According to r2SCAN, V2Mg2CuO8 (space group P21/c, No. 14) has an electron density of states mass of 3.6 m_e, an effective density of conduction states at 300 K of 1.7e+20 per cm³, a distance to the next conduction band of its spin of 0.02 eV, a distance to the conduction bottom of the other spin of 1.51 eV, a hole mass of 5.1 m_e and a hole density of states mass of 5.5 m_e.
According to r2SCAN, MnCsH3 (space group P63/mmc, No. 194) has an electron density of states mass of 1.1 m_e, an effective density of conduction states at 300 K of 3e+19 per cm³, a distance to the next conduction band of its spin of 0.34 eV, a hole mass of 5.3 m_e, a hole density of states mass of 6.7 m_e and an effective density of valence states at 300 K of 4.4e+20 per cm³.
According to r2SCAN+rVV10, chloryl fluoride (space group Cc, No. 9) has an electron density of states mass of 10 m_e, an effective density of conduction states at 300 K of 8.3e+20 per cm³, a distance to the next conduction band of 0.43 eV, a hole mass of 4.3 m_e, a hole density of states mass of 4.8 m_e and an effective density of valence states at 300 K of 2.7e+20 per cm³.
At the r2SCAN level, TlK4F5 (space group Immm, No. 71) shows an electron density of states mass of 3.3 m_e, an effective density of conduction states at 300 K of 1.5e+20 per cm³, a distance to the next conduction band of 1.53 eV, a hole mass of 1.1 m_e, a hole density of states mass of 2.5 m_e and an effective density of valence states at 300 K of 1e+20 per cm³.
According to r2SCAN, ZnSbBO5 (space group C2/c) has an electron density of states mass of 0.40 m_e, an effective density of conduction states at 300 K of 6.3e+18 per cm³, a distance to the next conduction band of 2.44 eV, a hole mass of 2.3 m_e, a hole density of states mass of 2.4 m_e and an effective density of valence states at 300 K of 9.5e+19 per cm³.
At the r2SCAN level, Ba2InV3O11 (space group P21/c) shows an electron density of states mass of 6.0 m_e, an effective density of conduction states at 300 K of 3.7e+20 per cm³, a distance to the next conduction band of 0.00 eV, a hole mass of 9.4 m_e, a hole density of states mass of 13 m_e and an effective density of valence states at 300 K of 1.1e+21 per cm³.
At the r2SCAN+U+rVV10 level, Mn2HgK3Cl9 (space group P-3m1, No. 164) shows an electron density of states mass of 0.38 m_e, an effective density of conduction states at 300 K of 6e+18 per cm³, a distance to the next conduction band of its spin of 2.35 eV, a hole mass of 3.3 m_e, a hole density of states mass of 9.8 m_e and an effective density of valence states at 300 K of 7.6e+20 per cm³.
According to r2SCAN, InCu3O6 (space group Cmmm, No. 65) has an electron density of states mass of 7.7 m_e, an effective density of conduction states at 300 K of 5.3e+20 per cm³, a distance to the next conduction band of its spin of 0.00 eV, a hole mass of 2.1 m_e, a hole density of states mass of 4.9 m_e and an effective density of valence states at 300 K of 2.7e+20 per cm³.
At the r2SCAN level, VMg2SbO6 (space group R3, No. 146) shows an electron density of states mass of 6.3 m_e, an effective density of conduction states at 300 K of 3.9e+20 per cm³, a distance to the next conduction band of its spin of 0.97 eV, a hole mass of 14 m_e, a hole density of states mass of 14 m_e and an effective density of valence states at 300 K of 1.3e+21 per cm³.
According to r2SCAN+U, Fe4OF7 (space group Cm, No. 8) has an electron density of states mass of 18 m_e, an effective density of conduction states at 300 K of 1.9e+21 per cm³, a distance to the next conduction band of its spin of 0.07 eV, a distance to the conduction bottom of the other spin of 1.80 eV, a hole mass of 45 m_e and a hole density of states mass of 16 m_e.
According to r2SCAN, double perovskite RuPr2LiO6 has an electron density of states mass of 3.7 m_e, an effective density of conduction states at 300 K of 1.8e+20 per cm³, a distance to the next conduction band of its spin of 0.10 eV, a hole mass of 3.6 m_e, a hole density of states mass of 3.9 m_e and an effective density of valence states at 300 K of 1.9e+20 per cm³.
According to r2SCAN, TcPbF6 (space group C2/m, No. 12) has an electron density of states mass of 21 m_e, an effective density of conduction states at 300 K of 2.5e+21 per cm³, a distance to the next conduction band of its spin of 0.00 eV, a hole mass of 19 m_e, a hole density of states mass of 22 m_e and an effective density of valence states at 300 K of 2.6e+21 per cm³.
According to r2SCAN+rVV10, K2CeScS4 (space group P2/m) has an electron density of states mass of 0.74 m_e, an effective density of conduction states at 300 K of 1.6e+19 per cm³, a distance to the next conduction band of its spin of 0.11 eV, a distance to the conduction bottom of the other spin of 0.06 eV, a hole mass of 32 m_e and a hole density of states mass of 13 m_e.
At the r2SCAN+rVV10 level, Bi2CeTl3S6 (space group C2/m, No. 12) shows an electron density of states mass of 0.22 m_e, an effective density of conduction states at 300 K of 2.6e+18 per cm³, a distance to the next conduction band of its spin of 0.72 eV, a distance to the conduction bottom of the other spin of 0.03 eV, a hole density of states mass of 20 m_e and an effective density of valence states at 300 K of 2.3e+21 per cm³.
At the r2SCAN level, RuLi4H6 (space group R-3c, No. 167) shows an electron density of states mass of 1.7 m_e, an effective density of conduction states at 300 K of 5.6e+19 per cm³, a distance to the next conduction band of 0.00 eV, a hole mass of 9.1 m_e, a hole density of states mass of 15 m_e and an effective density of valence states at 300 K of 1.4e+21 per cm³.
According to r2SCAN, K3Gd(PO4)2 (space group P21/m) has an electron density of states mass of 33 m_e, an effective density of conduction states at 300 K of 4.7e+21 per cm³, a distance to the next conduction band of its spin of 0.00 eV, a distance to the conduction bottom of the other spin of 1.18 eV, a hole mass of 11 m_e and a hole density of states mass of 14 m_e.
According to r2SCAN, TaCrMg2N4 (space group P2/m, No. 10) has an electron density of states mass of 1.3 m_e, an effective density of conduction states at 300 K of 3.9e+19 per cm³, a distance to the next conduction band of its spin of 0.49 eV, a hole mass of 1.4 m_e, a hole density of states mass of 1.6 m_e and an effective density of valence states at 300 K of 5.1e+19 per cm³.
According to r2SCAN+rVV10, C10H8Br2CdI2N2 (space group P21/c) has an electron density of states mass of 10 m_e, an effective density of conduction states at 300 K of 8.2e+20 per cm³, a distance to the next conduction band of 0.00 eV, a hole mass of 0.89 m_e, a hole density of states mass of 4.2 m_e and an effective density of valence states at 300 K of 2.2e+20 per cm³.
According to r2SCAN, AlMg2NaS4 (space group I-42m, No. 121) has an electron density of states mass of 0.30 m_e, an effective density of conduction states at 300 K of 4e+18 per cm³, a distance to the next conduction band of 0.15 eV, a hole mass of 3.1 m_e, a hole density of states mass of 7.7 m_e and an effective density of valence states at 300 K of 5.4e+20 per cm³.
According to r2SCAN+rVV10, C10H14N2O4 (space group P-1, No. 2) has an electron density of states mass of 3.6 m_e, an effective density of conduction states at 300 K of 1.7e+20 per cm³, a distance to the next conduction band of 0.22 eV, a hole mass of 5.6 m_e, a hole density of states mass of 5.3 m_e and an effective density of valence states at 300 K of 3e+20 per cm³.
According to r2SCAN+rVV10, CuBaSbSe3 (space group P21/m, No. 11) has an electron density of states mass of 0.68 m_e, an effective density of conduction states at 300 K of 1.4e+19 per cm³, a distance to the next conduction band of 0.40 eV, a hole mass of 1.4 m_e, a hole density of states mass of 4.3 m_e and an effective density of valence states at 300 K of 2.3e+20 per cm³.
According to r2SCAN+U, VScLiO4 (space group Imma, No. 74) has an electron density of states mass of 1.6 m_e, an effective density of conduction states at 300 K of 5e+19 per cm³, a distance to the next conduction band of its spin of 0.08 eV, a hole mass of 4.6 m_e, a hole density of states mass of 12 m_e and an effective density of valence states at 300 K of 1.1e+21 per cm³.
At the r2SCAN+rVV10 level, Au3CsS2 (space group P-3m1, No. 164) shows an electron density of states mass of 0.83 m_e, an effective density of conduction states at 300 K of 1.9e+19 per cm³, a distance to the next conduction band of 0.00 eV, a hole mass of 0.58 m_e, a hole density of states mass of 1.1 m_e and an effective density of valence states at 300 K of 2.8e+19 per cm³.
According to r2SCAN, Ti2P2O12Se (space group Cc, No. 9) has an electron density of states mass of 7.6 m_e, an effective density of conduction states at 300 K of 5.2e+20 per cm³, a distance to the next conduction band of 0.00 eV, a hole mass of 5.6 m_e, a hole density of states mass of 6.7 m_e and an effective density of valence states at 300 K of 4.4e+20 per cm³.
At the r2SCAN+rVV10 level, SrGe2S5 (space group Fd-3m) shows an electron density of states mass of 3.0 m_e, an effective density of conduction states at 300 K of 1.3e+20 per cm³, a distance to the next conduction band of 0.02 eV, a hole mass of 0.99 m_e, a hole density of states mass of 3.0 m_e and an effective density of valence states at 300 K of 1.3e+20 per cm³.
According to r2SCAN, Ga2CuGeO6 (space group P1, No. 1) has an electron density of states mass of 5.4 m_e, an effective density of conduction states at 300 K of 3.2e+20 per cm³, a distance to the next conduction band of its spin of 2.64 eV, a distance to the conduction bottom of the other spin of 1.03 eV, a hole mass of 6.4 m_e and a hole density of states mass of 4.7 m_e.
According to r2SCAN+U, NiPbF6 (space group R-3, No. 148) has an electron density of states mass of 0.75 m_e, an effective density of conduction states at 300 K of 1.6e+19 per cm³, a distance to the next conduction band of its spin of 0.98 eV, a hole mass of 11 m_e, a hole density of states mass of 16 m_e and an effective density of valence states at 300 K of 1.6e+21 per cm³.
According to r2SCAN, Rh2GaNa3O6 (space group C2/m, No. 12) has an electron density of states mass of 3.8 m_e, an effective density of conduction states at 300 K of 1.8e+20 per cm³, a distance to the next conduction band of 0.38 eV, a hole mass of 6.2 m_e, a hole density of states mass of 17 m_e and an effective density of valence states at 300 K of 1.7e+21 per cm³.
At the r2SCAN level, GaInZn2O5 (space group P63/mmc, No. 194) shows an electron density of states mass of 0.23 m_e, an effective density of conduction states at 300 K of 2.8e+18 per cm³, a distance to the next conduction band of 0.53 eV, a hole mass of 3.0 m_e, a hole density of states mass of 6.2 m_e and an effective density of valence states at 300 K of 3.8e+20 per cm³.
According to r2SCAN, Mo2Sr3N6 (space group Imm2, No. 44) has an electron density of states mass of 1.7 m_e, an effective density of conduction states at 300 K of 5.5e+19 per cm³, a distance to the next conduction band of 0.50 eV, a hole mass of 1.9 m_e, a hole density of states mass of 4.6 m_e and an effective density of valence states at 300 K of 2.5e+20 per cm³.
At the r2SCAN+U level, RuNi2Na3O6 (space group C2/m, No. 12) shows an electron density of states mass of 4.2 m_e, an effective density of conduction states at 300 K of 2.1e+20 per cm³, a distance to the next conduction band of its spin of 0.47 eV, a hole mass of 2.1 m_e, a hole density of states mass of 4.9 m_e and an effective density of valence states at 300 K of 2.8e+20 per cm³.
At the r2SCAN+rVV10 level, CdLiCl3 (space group P21/m, No. 11) shows an electron density of states mass of 0.45 m_e, an effective density of conduction states at 300 K of 7.7e+18 per cm³, a distance to the next conduction band of 0.87 eV, a hole mass of 3.5 m_e, a hole density of states mass of 7.9 m_e and an effective density of valence states at 300 K of 5.5e+20 per cm³.